DFT results

HSE06 gives molybdenum on the hafnium site (MoHf) in Hf–Si–N–O glass (18.2 at.% Hf, 18.2 at.% Si, 18.2 at.% N and 45.5 at.% O) (arithmetic mean over sites) (remark: this method missed its lab check in oxides; a learned potential made the glass) an unrelaxed charge transition level from E_VBM, +2 → +1 in the +2 geometry of 2.18 eV, a vertical trap depth below the conduction band edge for q = +2 → +1 of 2.21 eV, an unrelaxed charge transition level from E_VBM, +1 → 0 in the +1 geometry of 2.95 eV, a vertical trap depth below the conduction band edge for q = +1 → 0 of 1.43 eV, an unrelaxed charge transition level from E_VBM, 0 → +1 in the 0 geometry of 0.77 eV and a vertical trap depth below the conduction band edge for q = 0 → +1 of 3.62 eV.